Crystal  Symmetry  Case  Theory  Remark  Result
a-InGaO (In:Ga = 2:1)  -  O atom (neighbours Ga at 1.90 Å (which has 5 O), Ga at 1.91 Å (4 O), In at 2.25 Å (6 O), In at 2.43 Å (6 O); 3.97 Å from the defect) at an O vacancy (charge +2; the missing O was bonded to 1 In and 2 Ga; nearest metals Ga at 2.1 Å, In at 2.4 Å, Ga at 2.6 Å, In at 3.3 Å and In at 3.3 Å)  r2SCAN ΔSCF  not checked against measurements; a learned potential made the glass; without the cell's charged background, about 0.2 eV higher per unit of positive charge  O 1s BE shift vs. mean O BE of the defect-free film 0.51 eV
(001)-oriented monoclinic HfO2 on amorphous SiO2  -  O atom (bonded to 3 Hf at 2.04 to 2.13 Å; 2.6 Å from the defect's centre; 4.5 Å into the monoclinic HfO2 from the interface) at interstitial H (charge -1; 4.5 Å into the monoclinic HfO2 from the interface) in a stack  HSE06 ΔSCF  atoms' shifts narrowly missed their lab check; one small model of the interface  O 1s core-level shift relative to the mean binding energy inside the defect-free monoclinic HfO2 -0.46 eV
uncovered (110) face of molybdenum  -  O atom (in C6H5CoO; bonded to C, and to 2 Mo of the surface) of the adsorbed product of the step CoCp(CO)2 → Co(C5H5)(CO)* + CO*, 0.89 nm⁻² coverage  RPBE ΔSCF on r2SCAN+rVV10 geometries  not checked against measurements; the product may have lower forms  core-level O 1s binding-energy shift (relative to O bonded to C in gaseous CoCp(CO)2, after adding the adsorbate-free surface's work function) -3.22 eV
SiO2 on (110) silicon  -  O atom (bonded to 2 Si at 1.64 to 1.67 Å with an angle of 120°; 1.5 Å from the defect's centre; 0.2 Å into the Si from the interface) at a Si vacancy (charge -1; spin moment 1 μB; 1.0 Å into the Si from the interface) in a stack  PBEsol ΔSCF on HSE06 geometries  atoms' shifts narrowly missed their lab check; one small model of the interface; the mean of any spin-split line; includes this model's interface dipole  O 1s XPS peak shift toward higher binding energy from the average position inside the amorphous SiO2 before the defect is introduced -1.34 eV
amorphous HfO2 on an amorphous In2O3 substrate  -  O atom (bonded to 1 H at 0.97 Å and 2 In at 2.17 to 2.18 Å; bonded to the added H; 5.6 Å into the amorphous In2O3 from the interface) at an O vacancy with added 2 H (charge +4; 2.1 Å into the amorphous In2O3 from the interface) in a stack  PBEsol ΔSCF on HSE06 geometries  atoms' shifts narrowly missed their lab check; one small model of the interface; the passivant doesn't stay bonded at the defect  O 1s XPS peak shift toward higher binding energy from the average position inside the amorphous In2O3 before the defect is introduced 2.25 eV; initial-state (IS) core-level shift ΔEIS of O 1s, with the mean binding energy inside the defect-free amorphous In2O3 taken as zero 1.45 eV; final-state relaxation component of the oxygen 1s photoemission shift from the average line inside the amorphous In2O3 before the defect is introduced 0.80 eV
amorphous In-Zn oxide (In:Zn = 1:1)  -  O atom (neighbours Zn at 1.89 Å (which has 4 O), Zn at 1.98 Å (4 O), In at 2.04 Å (6 O), In at 2.15 Å (6 O)), defect-free, quenched sample 4  LAK ΔSCF on r2SCAN geometries  not checked against measurements; a learned potential made the glass  O 1s BE shift vs. mean O BE of the defect-free film 0.43 eV
Si2N2O  Cmc2_1, No. 36  O–B complex (O(N)–B(Si)), charge 0, atom: O with 2 Si at 1.64 to 1.65 Å, part of the defect  r2SCAN ΔSCF  such values missed their lab check  O 1s binding energy shift with respect to the pristine bulk 0.37 eV; O 1s initial-state CLS vs. defect-free bulk 0.36 eV; screening contribution to the O 1s binding-energy shift with respect to the pristine crystal 0.01 eV
bare monoclinic ZrO2(-111)  -  O atom (bonded to H and C, and to Zr of the surface) of intact adsorbed HCOOH, coverage 0.75 per nm²  PBEsol ΔSCF on r2SCAN+rVV10 geometries  not checked against measurements; at best metastable, as a reacted form is lower  BE(O 1s) − BE(O 1s of O bonded to H and C in gaseous HCOOH) -2.24 eV
rhombohedral LaAlO3  -  substitutional Sn on the Al site, charge +1, atom: O with 1 Al at 1.87 Å, 1 Sn at 2.00 Å and 4 La at 2.51 to 3.02 Å, 2.0 Å from the defect  r2SCAN ΔSCF  such values missed their lab check  O 1s binding energy shift with respect to the pristine bulk 0.56 eV; O 1s initial-state CLS vs. defect-free bulk 0.64 eV; screening contribution to the O 1s binding-energy shift with respect to the pristine crystal -0.08 eV
amorphous Al2O3 on an amorphous InGaZnO4 substrate  -  O atom (bonded to 1 Ga at 1.85 Å and 2 Zn at 1.90 to 1.95 Å; 4.6 Å from the defect's centre; 1.7 Å into the amorphous InGaZnO4 from the interface) at an O vacancy with added N (charge -1; 2.5 Å into the amorphous InGaZnO4 from the interface) in a stack  PBEsol ΔSCF on HSE06 geometries  atoms' shifts narrowly missed their lab check; one small model of the interface; includes a wider rearrangement of the stack  O 1s XPS peak shift toward higher binding energy from the average position inside the amorphous InGaZnO4 before the defect is introduced -0.65 eV; initial-state (IS) core-level shift ΔEIS of O 1s, with the mean binding energy inside the defect-free amorphous InGaZnO4 taken as zero -0.88 eV; final-state relaxation component of the oxygen 1s photoemission shift from the average line inside the amorphous InGaZnO4 before the defect is introduced 0.23 eV
InGaZnO4 (amorphous, low density, 5.24 g/cm³)  -  O atom (neighbours In at 2.13 Å (which has 5 O), In at 2.15 Å (6 O), In at 2.16 Å (6 O)), defect-free, melt-quenched sample 2  HSE06 ΔSCF on r2SCAN geometries  not checked against measurements; a learned potential made the glass  O 1s BE shift vs. mean O BE of the defect-free film -0.61 eV
ordered Hf0.5Zr0.5O2  Pc, No. 7  vacancy–F complex (V(O)–F(O)), polar orthorhombic phase, Hf and Zr in alternate (001) planes, charge -3, on the O site with 2 Hf at 2.04 to 2.13 Å and 1 Zr at 2.17 Å and the O site with 2 Zr at 2.04 to 2.16 Å and 1 Hf at 2.13 Å, atom: O with 2 Hf at 2.06 to 2.17 Å and 2 Zr at 2.16 to 2.77 Å, 5.4 Å from the defect  HSE06 ΔSCF on r2SCAN geometries  such values missed their lab check  ΔEB(O 1s) relative to the same site in the perfect lattice -0.90 eV; O 1s core-level shift with respect to the site-averaged pristine bulk value -0.67 eV
a-InGaO (In:Ga = 1:1)  -  O atom (neighbours Ga at 1.81 Å (which has 4 O), Ga at 1.83 Å (4 O), In at 2.19 Å (6 O); 1.63 Å from the defect) at an O vacancy (charge +2; the missing O was bonded to 1 In and 3 Ga; nearest metals In at 2.0 Å, Ga at 2.3 Å, Ga at 2.5 Å, Ga at 2.6 Å and Ga at 2.9 Å)  r2SCAN ΔSCF  not checked against measurements; a learned potential made the glass; without the cell's charged background, about 0.2 eV higher per unit of positive charge  O 1s BE shift vs. mean O BE of the defect-free film 0.46 eV
In-Ga-Zn oxide (amorphous, 1:2:1 metal atomic ratio)  -  O atom (neighbours Ga at 1.81 Å (which has 4 O), Zn at 1.95 Å (4 O), In at 2.28 Å (4 O); 3.19 Å from the defect) at an O vacancy (charge 0; the missing O was bonded to 1 In and 2 Ga; nearest metals Ga at 1.4 Å, In at 1.7 Å, Ga at 2.9 Å, Zn at 3.3 Å and Ga at 3.4 Å)  r2SCAN ΔSCF  not checked against measurements; a learned potential made the glass  O 1s BE shift vs. mean O BE of the defect-free film -0.86 eV
TiN(111)–orthorhombic Hf0.5Zr0.5O2–TiN(111) sandwich structure with its oxygen content raised by 5.6 atoms/nm²  -  O atom (bonded to 3 Ti at 2.19 to 2.21 Å and 2 Zr at 2.32 to 2.39 Å; 3.0 Å from the defect's centre; 1.4 Å outside the electrode's outer plane that the polarization points away from) at C on O's site (1.4 Å outside the electrode's outer plane that the polarization points away from) in a stack  LAK ΔSCF on r2SCAN geometries  atoms' shifts narrowly missed their lab check; one small model of the interface; the oxide has a head-to-head domain wall  ΔBE (O 1s, same atom, with defect minus without) -0.19 eV
In-Ga-Zn oxide (amorphous, 1:1:2 metal atomic ratio)  -  O atom (neighbours Ga at 1.87 Å (which has 4 O), Zn at 1.96 Å (4 O), Zn at 1.99 Å (4 O), Zn at 2.12 Å (4 O); 3.94 Å from the defect) at an O vacancy (charge +2; the missing O was bonded to 2 In and 2 Zn; nearest metals In at 2.0 Å, Zn at 2.4 Å, In at 2.5 Å, Zn at 3.2 Å and Zn at 3.3 Å)  HSE06 ΔSCF on r2SCAN geometries  not checked against measurements; a learned potential made the glass; includes a lasting rearrangement of the glass; without the cell's charged background, about 0.2 eV higher per unit of positive charge  O 1s BE shift vs. mean O BE of the defect-free film 0.87 eV